First-principles data

[BEEF-vdW on rescaled rev-vdW-DF2 geometries] atomic S on the Si-terminated TaSi2(10-12) surface, 1.0 S atoms/nm², most stable site (remark: the same calculation in rev-vdW-DF2 missed its lab check on pure metals): adsorption energy (S taken from gaseous H2S minus H2, negative if exothermic) = -2.06 eV